Calculated properties

crystal	case	method	remark	result
Si(100)-(2×1), with one Cl on each dimer atom	one impact of a neutral 5 eV Cl atom, incident along the normal, aimed at a point 0.1 Å from the highest Si atom, on a line that passes 0.75 Å from Cl 1.9 Å above the top and 0.10 Å from Si at the top, slab at 0 K	RPBE on r²SCAN geometries	not checked against measurements; one trajectory, not a mean	lasting energy change (of the relaxed slab holding the Cl and whatever left it, at rest, over the untouched slab and the free projectile) -0.68 eV
clean monoclinic HfO₂(-111) surface	one impact of a neutral 25 eV Ar atom, incident along the normal, aimed at a point 0.1 Å from the highest atom, which is O, on a line that passes 0.10 Å from O at the top and 1.82 Å from Hf 0.9 Å below the top, slab at 0 K	DFT-r2SCAN	not checked against measurements; one trajectory, not a mean	lasting energy change (of the relaxed slab and whatever left it, at rest, over the untouched slab and the free projectile) 1.97 eV